Simulation summary

compound; space group; functional; remark; mean distance to the nearest neighbour [Å]; lattice constant a [Å]; lattice constant c [Å]; mean distance from the Ga site to its 6 nearest neighbours [Å]
LaFe2Ga; P63/mmc; DFT-r2SCAN; doubtful: two programs disagree under PBEsol; 2.578; 4.276; 10.02; 2.491